Formula  Space group  Theory  Volume [Å³/atom]
Sr3Ir2O9  R-3c  r2SCAN  13.0
SnCa₆O₈  Fm3̄m  r2SCAN  14.4